First-principles data

Compound	System	Method	Remark	Result
O-covered Mo(110) (0.50 ML, threefold sites, 2×1)	B atom (bonded to 4 H and B; 2.5 Å above the adsorbate-free surface's top heavy atom) of intact adsorbed B2H6, coverage 0.89 per nm²	RPBE ΔSCF on r²SCAN+rVV10 geometries	its lab check passed, but had no case like this; at best metastable, as a reacted form is lower	B 1s core-electron binding energy (CEBE) from EF on a scale anchored to one measured line 190.12 eV
surface-hydroxylated m-HfO2(-111) (2.3 OH_t and 2.3 OH_br per nm²)	B atom (bonded to 4 H and B; one of 2 alike) of intact adsorbed B2H6, coverage 0.76 per nm²	HSE06 ΔSCF on r²SCAN+rVV10 geometries	its lab check passed, but had no case like this; at best metastable, as a reacted form is lower	B 1s BE (vs. E_vac of the adsorbate-free surface, one-point calibration to experiment) 195.48 eV